Zn₅HgSTe₅ in Cm
functional: Stillinger-Weber (force field)
atomic volume: 27.6 Å3/atom

Nd2Mn4Al3 in Cmce
functional: PBE
formation enthalpy: -0.03 eV atom⁻¹